NbTe<sub>4</sub> (niobium tetratelluride) (#124) was studied in r2SCAN+rVV10, where its bulk modulus B<sub>0</sub> equals 42 GPa.
Within an optimally tuned hybrid (PBE-based), cubic perovskite barium stannate is found to have a tuned percentage of short-range HF exchange of 24.9 % and a ⟨r²⟩ − ⟨r⟩² of the Wannier function used for tuning of 1.00 Å².
Within r2SCAN+rVV10, Pt<sub>2</sub>InSb (#187) is found to have a ΔE<sub>f</sub> of -0.6 eV per atom.
Within r2SCAN, for the best-conducting or the mean polarisation, Sr3Ni4Zn4 (Immm) (remark: above a zero of ε1 at 6.85 eV that is too damped to count) is found to have an E<sub>pl</sub> of the lowest plasmon mode (best-conducting or average polarization) of 10.68 eV.
Within an optimally tuned hybrid (PBE-based, with a spin-orbit correction), RbCuPdSe<sub>5</sub> (#11) is found to have a calculated E<sub>g</sub>^dir − E<sub>g</sub> (optimally tuned hybrid) of 0.06 eV.
Within r2SCAN+rVV10, La<sub>2</sub>H<sub>3</sub>O (#224) is found to have a mass density of 5.46 g/cm3, a formation energy ΔE<sub>cp</sub> relative to the most competing phases of 67 meV atom⁻¹, a cohesion energy of 4.58 eV per atom and a density of states at the Fermi level of 0.40 per eV per atom.
Ni6Zn2C (Fm-3m) was studied in r2SCAN, from the optical spectrum, where its conduction-electron plasma energy equals 2.23 eV.
Within r2SCAN+rVV10, Ag2HgSiTe4 (I-4) is found to have a ΔE<sub>f</sub> of -0.1 eV per atom.
Within r2SCAN, In<sub>2</sub>HfS<sub>3</sub> (#11) is found to have a mass density of 5.50 g/cm3, a formation energy ΔE<sub>cp</sub> relative to the most competing phases of 28 meV atom⁻¹ and a cohesion energy of 4.45 eV per atom.
Hg<sub>4</sub>In<sub>5</sub>Te (#12) was studied in r2SCAN, where its mass density equals 8.99 g/cm3, its formation energy ΔE<sub>cp</sub> relative to the most competing phases equals 36 meV atom⁻¹, its cohesion energy equals 1.69 eV per atom and its density of states at the Fermi level equals 0.38 per eV per atom.
Within HSE06+D3, β-As2Te3 (R-3m) is found to have a calculated direct band gap of 0.28 eV, a mass density of 6.82 g/cm3 and a formation energy ΔE<sub>cp</sub> relative to the most competing phases of 10 meV atom⁻¹. In experiments on As2Te3 (monoclinic, C2/m), the band gap is 1.0 eV (0 K) and the density is 6.25 g/cm³.
TiNi<sub>6</sub>Ga(113) (#123) was studied in r2SCAN, where its specific surface energy equals 2.4 J/m^2.
Within r2SCAN+rVV10, Rb2BaO2 (P-3m1) is found to have a mass density of 4.67 g/cm3, a formation energy ΔE<sub>cp</sub> relative to the most competing phases of 48 meV atom⁻¹ and a cohesion energy of 3.68 eV per atom.
Within r2SCAN+rVV10, Cu2GeTe2S (Imm2) is found to have a bulk modulus B<sub>0</sub> of 65 GPa.
Within Boltzmann equation in the hybrid HSE06, Cu<sub>2</sub>ZrSe<sub>3</sub> (#12) (temperature: 300) is found to have a mean phonon thermal conductivity at room temperature from Boltzmann transport with the HSE06 hybrid functional of 1.07 W m⁻¹ K⁻¹, a phonon thermal conductivity κ<sub>ph</sub> in the direction where it is lowest, from the Boltzmann equation with HSE06 at room temperature of 0.66 W m⁻¹ K⁻¹, a κ<sub>ph</sub> anisotropy ratio (max/min, 300 K, HSE06-BTE) of 2.06, a HSE06 mean relative line width of the phonon modes at room temperature from the Peierls-Boltzmann equation of 6.10 % and an off-diagonal share of the lattice thermal conductivity at room temperature in an HSE06 BTE calculation of 16.20 %.
Within r2SCAN, ordered HgSe<sub>0.75</sub>S<sub>0.25</sub> (#154) is found to have a G-modulus of 10 GPa and a modulus of elasticity in tension of 26 GPa.
BiSiTe3 (P-31m) was studied in vdW-DF-cx, where its V/N equals 33 Å3/atom.
Within r2SCAN's bands fitted to HSE06's (with spin-orbit coupling), HgCd4Te5 (R3m) is found to have a band gap used in the calculation (HSE06 with spin-orbit coupling) of 0.75 eV.
Within r2SCAN, Mn3Fe20B6 (Fm-3m) is found to have a calculated energy band gap of 0.0 eV.
Within r2SCAN, PbSb2O6-type manganese antimonate is found to have a frequency of the highest optical mode at q = 0 neglecting LO–TO splitting of 654 cm-1, a ratio of strongest-line to total infrared intensity (I<sub>max</sub>/I<sub>tot</sub>) of 43 %, an integrated molar absorption coefficient of the strongest IR line of 2515 km/mol per formula unit, a volume-normalised total infrared band strength of 52.97 km/mol per Å³ and a frequency ω of the phonon with the highest infrared intensity of 520 cm-1.
Within r2SCAN, Hf<sub>2</sub>ZnC(0001) (#194) is found to have a specific surface energy of 1.7 J/m^2.
Within r2SCAN, Fe<sub>4</sub>Ge<sub>3</sub>As (#6) is found to have a bulk modulus B<sub>0</sub> of 122 GPa.
Within r2SCAN, BeHgTe2 (I-42d, #122) is found to have a ΔE<sub>f</sub> of -0.3 eV per atom.
Within time-dependent r2SCAN, Bi3FeO7 (C2221) is found to have a TDDFT principal electron energy-loss peak position of 20.7 eV.